First-principles data

With PBEsol+D3, we obtain for Bi2Ge3O9 [P63/m] a theoretical min. direct gap of 2.947 eV.
Calculations on SnRh2Ba [P63/mmc] (-3% biaxial strain in the (10-10) plane) with PET-MAD-S 1.6 (machine-learned potential) yield an E_strain of 12.44 meV atom⁻¹ and an average in-plane stress (σxx + σyy)/2 (tensile > 0) of -2.833 GPa.
Calculations on C6H11NO5 [P1] (+1.5% uniaxial strain along [010]) with HSE06+D3(BJ) yield a theoretical min. direct gap of 6.782 eV.
Calculations on TaNb [Cmmm] (on the lattice of NbMo) with WC yield an electronic density of states near the Fermi level (within about 0.2 eV) of 1.330 states/eV per atom and a mean Fermi velocity ⟨vF⟩ of 5.637 10⁵ m/s.
With r²SCAN, we obtain for TaLiTe2 [P63/mmc] an incompressibility of 56 GPa.
Calculations on BiIn4As2Sb [C2] with GGA-PBEsol yield an atomic volume of 32.1 Å³ per atom.
With PET-OMat-S (machine-learned potential), we obtain for La2OsFeSi4 [Amm2] an incompressibility of 109 GPa.
With PBEsol+U, we obtain for UAg2F6 [P-62m] (remark: without LO-TO splitting) a top zone-centre optical mode of 458 cm⁻¹.